Calculated properties

1. Hf9W4Co (space group P63/mmc), (10-10) surface, no spin: DFT (r2SCAN) specific surface energy 2.28 J m⁻²
2. Rb2Te2 (space group P-62m), (11-20) face: r²SCAN+D3 (remark: may be polar) specific surface energy 0.31 J m⁻²